Calculations on TaSi2 [Cmcm] with rev-vdW-DF2 yield a formation energy per atom of -0.2 eV/atom. In the lab, TaSi2 (hexagonal, P6222) shows a formation enthalpy of -28.5 kcal/mol (298 K).

Calculations on AuKS2 [P4/mbm] with PBEsol+D3(BJ) (remark: doubtful: it includes the strain energy of another functional's geometry) yield a formation energy per atom of -0.7 eV/atom.

Calculations on TiZr2S5Se [Cm] with vdW-DF-cx (remark: doubtful: it includes the strain energy of another functional's geometry) yield a formation energy per atom of -1.7 eV/atom.

With PET-OMAD-S (machine-learned potential), we obtain for InAu2Ca [P4/mmm] a formation energy per atom of -0.5 eV/atom.

With r²SCAN+SOC, we obtain for Sn3Mo4Sc4Ge [I4mm] a formation energy per atom of -0.3 eV/atom.

With MACE-MPA-0 (machine-learned potential), we obtain for AlGaLi2Se4 [I-42m] a formation energy per atom of -1.0 eV/atom.

With r2SCAN, we obtain for ScGaN2 [C2/m] a formation energy per atom of -1.1 eV/atom.

Calculations on Ta3Ge5As [C2] with PET-MAD-S 1.6 (machine-learned potential) yield a formation energy per atom of -0.2 eV/atom.

Calculations on InNa2CsCl6 [R3] with HSE06 yield a formation energy per atom of -1.7 eV/atom.

Calculations on Al3CoNb3Si2 [P-62m] with MACE-MPA-0 (machine-learned potential) yield a formation energy per atom of -0.5 eV/atom.

Calculations on AuV2Ti2 [I4/mmm] with PBEsol yield a formation energy per atom of -0.2 eV/atom.

With BEEF-vdW, we obtain for Y3AsS2 [P-3m1] a formation energy per atom of -1.9 eV/atom.

Calculations on Pd2Te [P63/mmc] with PBEsol yield a formation energy per atom of -0.2 eV/atom.

Calculations on CsNO2 [Cm] with PBEsol+D3(BJ) yield a formation energy per atom of -1.2 eV/atom. In experiments on CsNO2 (Pm-3m), the formation enthalpy is -85 kcal/mol (298 K).

Calculations on Hf3SSeTe4 [P3m1] with rev-vdW-DF2 yield a formation energy per atom of -1.1 eV/atom.

Calculations on ZrSrSeO6 [P312] with MACE-MPA-0 (machine-learned potential) yield a formation energy per atom of -2.2 eV/atom.

With PET-OMAD-S (machine-learned potential), we obtain for Au2ScSb [P4/mmm] a formation energy per atom of -0.5 eV/atom.

With PBEsol, we obtain for ZnCdGeSe4 [I-4] a formation energy per atom of -0.4 eV/atom.

With PBEsol, we obtain for Al2In2GaN5 [R-3m] a formation energy per atom of -0.4 eV/atom.

Calculations on CdPt [P4/nmm] with PBEsol yield a formation energy per atom of -0.1 eV/atom.

Calculations on SnLaMg [I4/mmm] with HSE06 (remark: doubtful: it includes the strain energy of another functional's geometry) yield a formation energy per atom of -0.7 eV/atom.

With r2SCAN, we obtain for Pd5Ge2Si3 [P4/mmm] a formation energy per atom of -0.2 eV/atom.

Calculations on La2Ga2O2Se3S [Pmc21] with PBEsol yield a formation energy per atom of -1.9 eV/atom.

Calculations on V3WTi4C4 [R3m] with PET-OMAD-S (machine-learned potential) yield a formation energy per atom of -0.6 eV/atom.

With r²SCAN+SOC, we obtain for Hf2RhCu [P4/mmm] a formation energy per atom of -0.5 eV/atom.

Calculations on ZrNi4Sn [F-43m] with r2SCAN yield a formation energy per atom of -0.4 eV/atom.

Calculations on Au4ZrHfMg2 [P4/mmm] with SCAN (remark: doubtful: it includes the strain energy of another functional's geometry) yield a formation energy per atom of -0.8 eV/atom.

Calculations on GaAuBaGe2 [I-4m2] with optPBE-vdW yield a formation energy per atom of -0.5 eV/atom.

Calculations on MgBeGe2P4 [I-4] with PBEsol yield a formation energy per atom of -0.2 eV/atom.

Calculations on Zn2In2MgSr [P-3m1] with PBEsol yield a formation energy per atom of -0.2 eV/atom.

With r²SCAN+SOC, we obtain for RhMo [P21/m] a formation energy per atom of -0.2 eV/atom.

With HSE06, we obtain for InAgTi4N2 [P-6m2] (remark: doubtful: it includes the strain energy of another functional's geometry) a formation energy per atom of -1.1 eV/atom.